Computed values

According to r2SCAN+D4, HfPo$_2$ in Immm has a density of 11.25 g/cm³, an energy above competing phases of 181 meV/atom and a states at Fermi level of 0.31 per eV per atom.
According to r²SCAN, RbGa4O(OH)3F8 in P1 has a density of 3.69 g/cm³, an energy above competing phases of 50 meV/atom and a cohesive energy of 4.20 eV/atom.
According to r2SCAN+U, Ba3Fe2TiO8 in P4/mmm has a density of 6.02 g/cm³ and an energy above competing phases of 29 meV/atom.
At the r²SCAN level, RbSrRu$_4$As$_4$ in P4/mmm shows a density of 6.80 g/cm³, a cohesive energy of 4.55 eV/atom and a states at Fermi level of 0.375 per eV per atom.
According to r²SCAN, Na4Pd2Pt2InGa in P2/m has a density of 6.98 g/cm³, an energy above competing phases of 81 meV/atom, a cohesive energy of 3.27 eV/atom and a states at Fermi level of 0.33 per eV per atom.
At the r²SCAN level, Cs$_2$MgSi$_4$Te$_8$ in I$\bar{4}$2m shows a density of 3.66 g/cm³, an energy above competing phases of 67 meV/atom and a cohesive energy of 3.15 eV/atom.
According to rev-vdW-DF2, B1 AgCl has a density of 5.62 g/cm³. Experimentally, it has a density of 5.56 g/cm³ (cerargyrite, given as specific gravity).
According to r²SCAN, Zr$_3$W$_2$N$_6$ in R$\bar{3}$m has a density of 9.26 g/cm³, a cohesive energy of 6.60 eV/atom and a states at Fermi level of 0.40 per eV per atom.
At the r²SCAN level, TaNbSi in P4/mbm shows a density of 10.34 g/cm³, an energy above competing phases of 30 meV/atom, a cohesive energy of 6.97 eV/atom and a states at Fermi level of 0.52 per eV per atom.
At the r2SCAN+U level, TlAl7Cr7SnSb8O48 in C2 shows a density of 5.87 g/cm³ and an energy above competing phases of 44 meV/atom.
At the r²SCAN level, RbY$_2$CuS$_4$ in Cmcm shows a density of 4.04 g/cm³, an energy above competing phases of -24 meV/atom and a cohesive energy of 5.00 eV/atom.
At the r²SCAN level, NaPt$_3$Cu$_{22}$ in P4/nmm shows a density of 9.84 g/cm³, an energy above competing phases of 39 meV/atom, a cohesive energy of 4.04 eV/atom and a states at Fermi level of 0.29 per eV per atom.
According to r2SCAN+rVV10, Cd$_3$AsI$_3$ in Cmc2$_1$ has a density of 5.11 g/cm³, an energy above competing phases of 21 meV/atom and a cohesive energy of 2.13 eV/atom.
According to r2SCAN+rVV10, Cs$_2$Na in P$\bar{3}$m1 has a density of 1.77 g/cm³, a cohesive energy of 0.83 eV/atom and a states at Fermi level of 0.643 per eV per atom.
At the r²SCAN level, LiTa2N3 in C2/m shows a density of 11.33 g/cm³, an energy above competing phases of 58 meV/atom, a cohesive energy of 6.60 eV/atom and a states at Fermi level of 0.28 per eV per atom.
According to r²SCAN, Ca2Mg2SeS3 in P2/c has a density of 3.00 g/cm³, an energy above competing phases of 49 meV/atom and a cohesive energy of 4.36 eV/atom.
According to r²SCAN, GeV2O5 in Cmcm has a density of 4.80 g/cm³, an energy above competing phases of 55 meV/atom and a cohesive energy of 5.72 eV/atom.
At the r²SCAN level, Li$_4$CdGe$_2$TeSe$_6$ in Cc shows a density of 4.16 g/cm³, an energy above competing phases of 2 meV/atom and a cohesive energy of 3.19 eV/atom.
At the r²SCAN level, Lu$_2$O$_2$Te in Pnma shows a density of 8.84 g/cm³ and a cohesive energy of 6.51 eV/atom.
At the r²SCAN level, Zr$_2$ON$_2$ in C2/m shows a density of 6.18 g/cm³, an energy above competing phases of 59 meV/atom and a cohesive energy of 7.09 eV/atom.
At the r2SCAN+rVV10 level, HgCd$_3$TeS$_3$ in Cm shows a density of 5.79 g/cm³, an energy above competing phases of 67 meV/atom and a cohesive energy of 2.62 eV/atom.
At the r²SCAN level, NdWN3 in Pca21 shows a density of 9.72 g/cm³ and an energy above competing phases of -69 meV/atom.
At the r²SCAN level, Sr$_3$Sn in Pnma shows a density of 3.70 g/cm³, an energy above competing phases of 51 meV/atom and a cohesive energy of 2.67 eV/atom.
According to r²SCAN, CaY$_5$RuIr$_3$Ge$_2$Si$_4$ in Cm has a density of 7.58 g/cm³, an energy above competing phases of 47 meV/atom, a cohesive energy of 5.82 eV/atom and a states at Fermi level of 0.31 per eV per atom.
According to r²SCAN, Ta$_2$Be$_{17}$ in R$\bar{3}$m has a density of 5.14 g/cm³, an energy above competing phases of -26 meV/atom, a cohesive energy of 4.43 eV/atom and a states at Fermi level of 0.19 per eV per atom. In experiments on it, the density is 5.05 g/cm³ (X-ray density).
At the r2SCAN+rVV10 level, CsNaAl$_2$Te$_2$S$_2$ in C2/m shows a density of 3.56 g/cm³, an energy above competing phases of 74 meV/atom and a cohesive energy of 3.71 eV/atom.
At the r²SCAN level, UCoC in P4$_2$/mmc shows a density of 11.26 g/cm³, an energy above competing phases of 124 meV/atom, a cohesive energy of 6.02 eV/atom and a states at Fermi level of 0.82 per eV per atom.
At the r2SCAN+rVV10 level, TlSe-type InGaSe$_2$ shows a density of 5.62 g/cm³, an energy above competing phases of 86 meV/atom and a cohesive energy of 3.35 eV/atom.
At the r²SCAN level, NaTi$_4$Ta$_5$C$_8$Sb$_2$ in R$\bar{3}$m shows a density of 9.42 g/cm³, an energy above competing phases of 51 meV/atom, a cohesive energy of 7.03 eV/atom and a states at Fermi level of 0.36 per eV per atom.
According to r2SCAN+rVV10, Ca$_3$WO$_6$ in R$\bar{3}$ has a density of 4.84 g/cm³, an energy above competing phases of -52 meV/atom and a cohesive energy of 6.31 eV/atom.
At the r²SCAN level, FeNiPt2 in P4/mmm shows a density of 15.49 g/cm³, an energy above competing phases of -25 meV/atom, a cohesive energy of 5.47 eV/atom and a states at Fermi level of 0.54 per eV per atom. In experiments on it, the density is 15.39 g/cm³ (ferronickelplatinum, calculated from X-ray cell).
According to r2SCAN+rVV10, NaGeSiN$_3$ in Cc has a density of 4.11 g/cm³, an energy above competing phases of 143 meV/atom and a cohesive energy of 4.76 eV/atom.